Computed values

Compound & Space group & Case & Functional & Remark & Result \\
\hline
L12 ScIr3 & - & (111) surface plane, film thickness 9.0 Å & GGA-PBEsol & - & work function Φ 4.6 eV \\
LaB5P & P4mm & (110) surface, 8.9 Å film & PET-OMat-S (machine-learned potential) & - & E_surf 2.0 J m-2 \\
Sn2SiGe3 & P3m1 & - & GGA-PBE & - & elastic modulus C33 110.8 GPa; elastic modulus C44 31.28 GPa \\
GaAlSb2 & P-4m2 & - & DFT-LDA & - & calculated width of the largest electronic gap close to EF 0.404 eV; calculated energy gap between occupied and unoccupied states 0.404 eV \\
CaHBr & P4/nmm & sheet, 2 layers & PBE+D3 & - & E_vac − E_VBM 6.9 eV \\
WMo3Se8 & P-6m2 & neutral Se self-interstitial, 36-atom supercell, elemental reference states & GGA-PBE & doubtful: it includes the strain energy of another functional's geometry & defect formation enthalpy ΔHf 3.4 eV \\
SiP & - & C substitutional on P (site 2 of 3) in a sheet, 1-in-18 replacement & GGA-PBE & doubtful & calculated width of the largest electronic gap close to EF 1.122 eV; calculated energy gap between occupied and unoccupied states 0.000 eV \\
Ti3WAl8 & Amm2 & neutral Al-on-Ti antisite (site 3 of 3), 36-atom cell, from the pure elements & r2SCAN+D3(BJ) & - & defect formation enthalpy ΔHf 1.6 eV \\
Hf3ZrN4 & C2/m & - & GGA-PBEsol & - & K0 282 GPa \\
Ga2LaYO6 & R32 & - & r2SCAN meta-GGA & doubtful: the cell and its end members may not have kept one structure & mixing enthalpy with respect to R-3c GaLaO3 and R-3c GaYO3 12.51 meV/atom \\
PtNiSi2 & Pmn2_1 & (010) surface plane, film thickness 10.8 Å & GGA-PBEsol & - & work function Φ 4.9 eV \\
MgV2O6 & C2/m & (110) surface plane, film thickness 6.5 Å & GGA-PBEsol & - & E_surf 0.5 J m-2 \\
MoRuN2 & P6_3/mmc & (11-20) surface plane, film thickness 5.8 Å & GGA-PBE & - & density of states within about 0.2 eV of the Fermi energy 0.627 states/eV per atom \\
delafossite CuScO2 & R-3m & (10-10) surface plane, film thickness 4.6 Å & GGA-PBE & - & work function Φ 4.3 eV \\
Hf2CH & R-3m & (11-20) surface plane, film thickness 9.8 Å & GGA-PBEsol & - & E_surf 2.9 J m-2 \\
Heusler FeCo2In & Fm-3m & (110) surface plane, film thickness 8.3 Å & PW91 & - & density of states within about 0.2 eV of the Fermi energy 0.913 states/eV per atom; spin polarization near the Fermi level -45.87 %; largest local magnetic moment (spin contribution) 2.847 μB \\
Ag2CuAl2 & - & (001) thin film, ~9 Å thick ({110} of the parent tetragonal lattice), outermost Ag replaced by Pt & GGA-PBE & - & work function Φ 4.6 eV \\
InGaAl2Se6 & P1 & - & MACE-MPA-0 (machine-learned potential) & - & atomic volume 27 Å^3/atom \\
In2Al2PAs3 & Cm & (010) surface, 8.2 Å film & DFT-LDA & - & E_vac − E_CBM 4.2 eV \\
zinc-blende SnSi & - & - & DFT-LDA & - & K0 65 GPa \\
TaPtS3Se & P3m1 & Cl substituting for S (site 2 of 3), 1 in 12 & rev-vdW-DF2 & doubtful: it includes the strain energy of another functional's geometry & substitution energy 0.7 eV \\
PbCl2 & - & Te substitutional on Cl in a sheet, x_Te = 4.17% & GGA-PBEsol & doubtful & work function Φ 6.4 eV \\
InGa3Al2N6 & P3m1 & Se substitutional on N (site 5 of 6), 1-in-18 replacement & GGA-PBE & - & a-axis lattice constant 3.270 Å; unit-cell parameter c 16.28 Å; average distance from the dopant site to its 4 nearest neighbors 2.481 Å; relative variation of the volume per atom 4.135 % \\
Ge2NbTiO8 & C222 & - & r2SCAN meta-GGA & - & largest local magnetic moment (spin contribution) 0.399 μB \\